Computed values

Compound & Symmetry & System & Functional & Remark & Result \\
\hline
Pm-3m LaB6(111) on Pm-3m BaNbO3(111) & - & - & r2SCAN+rVV10 & - & ideal work of separation 3.04 J m-2; minimum interfacial distance 2.42 angstrom; Φ(LaB6) − Φ(BaNbO3) -0.158 eV \\
Ru2Si on top of Ga2AsSb(001) & - & - & DFT (r2SCAN) & - & interfacial energy γ 0.762 J m-2 \\
ZrO2 with a MoSc metal gate & - & - & DFT (r2SCAN) & a learned potential made the glass; this method failed a lab check: effective work function on HfO₂ & effective work function 3.61 eV \\
MnGe2 & I4/mcm, #140 & - & DFT (r2SCAN) & - & calculated energy band gap 0.00 eV \\
rhombohedral Sr3P2O8(0001) deposited on trigonal SiO2(10-10) & - & - & r2SCAN+rVV10 with HSE06 band edges & - & Ev(Sr3P2O8) - Ev(SiO2) 0.430 eV; Ec(Sr3P2O8) - Ec(SiO2) 0.100 eV \\
cubic RuAl(110) with a cubic Nb3Pt(110) overlayer & - & - & r2SCAN+rVV10 & - & ideal work of separation 4.91 J m-2; minimum interfacial distance 2.51 angstrom; Φ(Nb3Pt) − Φ(RuAl) -0.728 eV \\
Sb(0001) on ZrO2(111) (baddeleyite structure) & - & - & r2SCAN+rVV10 with HSE06 band edges & - & n-type Schottky barrier 1.67 eV \\
PrNi2Ge2 & I4/mmm & (116) surface, no spin & DFT (r2SCAN) & - & work function 3.82 eV \\